Calculated properties

compound & symmetry & functional & result \\
\hline
Ac$_{2}$CoPuO$_{8}$ & P-1, No. 2 & r²SCAN+U & magnetic moment on the cobalt atom 1.73 μB; magnetic moment on the plutonium atom 1.02 μB \\
Li4CeSc3S8 & R-3m & DFT-r2SCAN & magnetic moment on the cerium atom 0.94 μB \\
PdCrO$_{4}$ & I4$_{1}$md, No. 109 & DFT-r2SCAN & magnetic moment on the palladium atom 0.03 μB; magnetic moment on the chromium atom 1.77 μB \\
NaEuMo$_{2}$O$_{8}$ & I-4, No. 82 & DFT-r2SCAN & magnetic moment on the europium atom 5.98 μB \\
La$_{6}$RuSn$_{2}$ & P-62m, No. 189 & DFT-r2SCAN & magnetic moment on the ruthenium atom 0.05 μB; magnetic moment on the tin atom -0.03 μB \\
VFe$_{2}$Pd & P4/mmm, No. 123 & DFT-r2SCAN & magnetic moment on the vanadium atom -2.10 μB; magnetic moment on the iron atom 2.73 μB; magnetic moment on the palladium atom 0.04 μB \\
LaMnC & P4/nmm, No. 129 & r²SCAN+rVV10 & magnetic moment on the lanthanum atom -0.05 μB; magnetic moment on the manganese atom 1.78 μB; magnetic moment on the carbon atom -0.15 μB \\
C22H36MnN6O12 & P-1 & r²SCAN+rVV10 & magnetic moment on the manganese atom 4.23 μB \\
Cr$_{2}$Ni$_{9}$Cu & P4/mmm, No. 123 & DFT-r2SCAN & magnetic moment on the copper atom 0.04 μB \\
UTiI6 & C2/m & r²SCAN+U+rVV10 & magnetic moment on the uranium atom 2.24 μB; magnetic moment on the titanium atom 1.52 μB \\
Ni$_{2}$PdPt$_{3}$ & P4/mmm, No. 123 & DFT-r2SCAN & magnetic moment on the nickel atom 1.05 μB; magnetic moment on the palladium atom 0.30 μB \\
NiPt$_{2}$Ag & R-3m, No. 166 & DFT-r2SCAN & magnetic moment on the nickel atom 1.11 μB; magnetic moment on the platinum atom 0.19 μB \\
CsEuSiS$_{4}$ & P2$_{1}$2$_{1}$2$_{1}$, No. 19 & r²SCAN+rVV10 & magnetic moment on the europium atom 6.34 μB \\
La2NSe & R3m & DFT-r2SCAN & magnetic moment on the nitrogen atom -0.03 μB \\
Li$_{3}$Tl$_{3}$CrBr$_{8}$ & C2/m, No. 12 & r²SCAN+U+rVV10 & magnetic moment on the chromium atom 3.60 μB \\
TaFeNiRh & Pmmm, No. 47 & DFT-r2SCAN & magnetic moment on the tantalum atom -0.39 μB; magnetic moment on the iron atom 2.39 μB; magnetic moment on the nickel atom 0.11 μB; magnetic moment on the rhodium atom 0.14 μB \\
Cs$_{2}$Pu$_{2}$F$_{7}$ & Cmmm, No. 65 & r²SCAN+U & magnetic moment on the plutonium atom 4.83 μB \\
Y$_{3}$ZrCu$_{4}$ & P4/mmm, No. 123 & DFT-r2SCAN & magnetic moment on the zirconium atom 0.17 μB \\
FePd$_{2}$Ag & R-3m, No. 166 & DFT-r2SCAN & magnetic moment on the iron atom 3.31 μB; magnetic moment on the palladium atom 0.25 μB \\
BaCoNpO$_{5}$ & C2/c, No. 15 & r²SCAN+U & magnetic moment on the cobalt atom 2.47 μB; magnetic moment on the neptunium atom 1.11 μB \\
TlIn$_{2}$CrBr$_{6}$ & P2$_{1}$/c, No. 14 & r²SCAN+U+rVV10 & magnetic moment on the chromium atom 2.93 μB \\
Y$_{6}$PtBi$_{2}$ & P-62m, No. 189 & r²SCAN+rVV10 & magnetic moment on the platinum atom 0.11 μB; magnetic moment on the bismuth atom -0.03 μB \\
UPuCl$_{6}$ & R-3, No. 148 & r²SCAN+U & magnetic moment on the uranium atom 2.70 μB; magnetic moment on the plutonium atom 4.75 μB \\
EuAuAs & P6$_{3}$/mmc, No. 194 & DFT-r2SCAN & magnetic moment on the europium atom 6.87 μB; magnetic moment on the arsenic atom -0.04 μB \\